| Compound | System | Functional | Remark | Result |
|---|---|---|---|---|
| reaction Al(acac)(CH3)* → Al(acac)* + CH3* on Al/Ir-terminated IrAl(110) | acac: acetylacetonate | RPBE//rev-vdW-DF2 | this method puts whole depositions too far uphill | reaction energy for separately adsorbed reactants and products -0.76 eV |
| Σ5 (430)/(100)[001] asymmetric tilt grain boundary in diamond-cubic C | - | DFT (r2SCAN) | not checked against measurements | work of separation per unit area 8.13 J/m2 |
| RhH(PF3)4 adsorbed on Si-terminated MnP-type RhSi(011) (axes b < a < c) | - | detailed balance with unit sticking on optB88-vdW//rev-vdW-DF2 | the same calculation in rev-vdW-DF2 missed its lab check on binding energies | log10(k<sub>d</sub>/s⁻¹) for desorption at 200 °C 8.8; log10(k<sub>d</sub>/s⁻¹) for desorption at 300 °C 10.3; log10(k<sub>d</sub>/s⁻¹) for desorption at 400 °C 11.3 |
| a-SiO<sub>2</sub> with a surface OH coverage of 4.1 per nm² | reaction O-H* + Ru(tmm)(CO)3 → O-Ru(CO)3(tmm·H)* (Ru(tmm)(CO)3 = tricarbonyl(trimethylenemethane)ruthenium) at a full inhibitor layer of CF3COOH (bound by CF3COOH + OH* → C2O2F3* + H2O; 3.4 per nm²), less one molecule per cell,, 1.45 nm² cell | optB88-vdW//r2SCAN+rVV10 | not checked against measurements; one patch of a glass that a learned potential made; the slab has a lower form | E(adsorbed products) − E(separated reactants) -0.51 eV |
| gas-phase reaction SiH3(dmae) → SiH3 + dmae | dmae: 2-dimethylaminoethoxo | ωB97M-V//PBE0-D3(BJ) | not checked against measurements | bond dissociation enthalpy (BDE) at 298 K 465.3 kJ/mol; ΔG<sub>r</sub> at 298 K and 1 bar 411 kJ/mol; ΔG<sub>r</sub> at 500 K and 1 bar 373 kJ/mol; ΔG<sub>r</sub> at 700 K and 1 bar 335 kJ/mol |
| gas-phase dissociative electron attachment e⁻ + Fe(allyl)2 → Fe(allyl)⁻ + allyl | - | PBE0-D3(BJ)//ωB97X-D3(BJ) | not checked against measurements | thermochemical threshold at 0 K 2.25 eV |
| a-Al<sub>2</sub>O<sub>3</sub> between two TaN(001) contacts (4.8 extra O/nm²) | model's 80 O atoms bonded to three Al in the amorphous Al2O3 in a stack | PBEsol on r2SCAN geometries | atoms' shifts narrowly missed their lab check; one small model of the interface; the stack has a lower, rebuilt form; the shift's zero is unsure by a few tenths of an eV | average initial-state contribution to the O 1s binding-energy shift, measured from the mean line 3 to 5.5 Å into the amorphous Al<sub>2</sub>O<sub>3</sub> from the metal -0.15 eV; lowest O 1s binding energy shift without final-state screening, with zero at the mean line in amorphous Al<sub>2</sub>O<sub>3</sub> at a distance of 3 to 5.5 Å from the metal -1.40 eV; maximum initial-state contribution to the O 1s binding-energy shift, measured from the mean line 3 to 5.5 Å into the amorphous Al<sub>2</sub>O<sub>3</sub> from the metal 0.94 eV |
| the aqueous cleavage of the Si-O bond of Si(OH)3-OSiH3 (a cluster model of SiO2) by OH⁻ | 3 further explicit waters, etchant at 1 mol/L, associative path | LC-ωPBE-D3(BJ)/SMD//B3LYP-D4 | this method missed its lab check; the change with temperature is unreliable | log10 of the Eyring rate constant per bond (s⁻¹) at 80 °C and 1 M etchant 3.8 |
| elementary step cyclo[CH<sub>2</sub>CH<sub>2</sub>CH<sub>2</sub>CH<sub>2</sub>CH<sub>2</sub>CH<sub>2</sub>CHCH]* → cyclo[CH<sub>2</sub>CH<sub>2</sub>CH<sub>2</sub>CHCH<sub>2</sub>CH<sub>2</sub>CHCH]* + H* on the Rh(211) surface | - | r2SCAN+rVV10//rev-vdW-DF2 | not checked against measurements; the slab's lower magnetic state isn't used | reaction energy for separately adsorbed reactants and products -0.10 eV |
| bare TiSi<sub>2</sub> (001) substrate (C54 phase) | surface Si atom (bonded to 2 Si and 4 Ti, and to S of the adsorbate; 0.2 Å above the adsorbate-free surface's top heavy atom) beside reacted SF6 (split into F3S (on Si) and 3 × F (on Ti)), coverage 0.64 per nm² | RPBE ΔSCF on r2SCAN+rVV10 geometries | its lab check passed, but had no case like this; the thin slab distorts; the surface is metastable, as it has a lower form; other products may be lower | Si 2p3/2 BE (vs. E<sub>F</sub>, one-point calibration to experiment) 99.28 eV; Si 2p3/2 relative binding energy (substrate line set to zero) 0.20 eV |
| InGaZnO<sub>4</sub> quenched into the amorphous state at 270 K ps⁻¹ | In atom (neighbours O at 2.06, 2.09 and 2.19 Å; nearest metal In at 3.02 Å; 2.47 Å from the defect) with the most spin in its sphere at an O vacancy holding one H (charge 0; as H on metal; the missing O was bonded to 2 In and 2 Zn; nearest metals Zn at 1.9 Å, In at 2.0 Å, In at 2.5 Å, Zn at 2.8 Å and In at 3.5 Å) | DFT (r2SCAN) | not checked against measurements; a learned potential made the glass; this method's Ga and In couplings were 30 to 70% too small in two measured radicals; the isotropic part lacks core polarization; this form is never the stable one in HSE06 | ¹¹⁵In isotropic hyperfine coupling constant 4487 MHz; smallest-magnitude eigenvalue of the In-115 hyperfine matrix 4384 MHz; ¹¹⁵In hyperfine coupling tensor principal component (intermediate in magnitude) 4386 MHz; ¹¹⁵In hyperfine coupling tensor principal component (largest in magnitude) 4690 MHz |
| a-In–Ga–Zn–O with cation ratio In:Ga:Zn = 10:1:1 | O atom (bonded to 3 In and 1 Ga; 2.51 Å from the defect) at interstitial H (charge -1; as H on metal; nearest metals In at 1.9 Å, In at 2.0 Å, Ga at 2.8 Å, Ga at 3.0 Å and In at 3.1 Å) | DFT (r2SCAN) | not checked against measurements; a learned potential made the glass; usually not the lowest form at this charge; without the cell's charged background, about 0.2 eV higher per unit of positive charge; with the core hole its sign may differ | initial-state O 1s core-level binding energy shift relative to the O average in the defect-free film 0.13 eV; O 1s binding energy shift without final-state effects, relative to the same atom in the absence of the defect -0.03 eV |
| the gas-phase dissociation TeH(OEt) → Te(OEt) + H | - | CCSD(T)//ωB97X-D3(BJ) | not checked against measurements | bond dissociation energy (BDE) at 0 K 2.64 eV |
| Mo lattice-matched in-plane to an Au(100) substrate | 1 monolayer | r2SCAN+rVV10 | - | workfunction 4.98 eV; shortest bond from the contact layer to a substrate Au atom 2.79 angstrom; Bader partial charge per atom in the first layer 0.43 e; unsigned Hirshfeld spin moment per atom in the outermost layer 0.26 Bohr magnetons; top-layer ε<sub>d</sub> relative to E<sub>F</sub> -0.22 eV |
| CH2NH adsorbed on Al-terminated Al3Ta(110) | - | RPBE//rev-vdW-DF2 | the same calculation in rev-vdW-DF2 missed its lab check | adsorption energy ΔE<sub>ads</sub> (exothermic negative) -0.81 eV; ΔE<sub>f</sub> (vs. CH<sub>4</sub>(g), NH<sub>3</sub>(g), H<sub>2</sub>(g)) 1.65 eV |
| bare Ru(0001) | inhibitor layer of trimethoxy(propyl)silane (bound by Si(nPr)(OMe)3 → SiC6H15O3* + ½ H2), 1.57 nm² cell, 0.6 molecules per nm² | r2SCAN+rVV10 | - | work function (WF) 3.87 eV |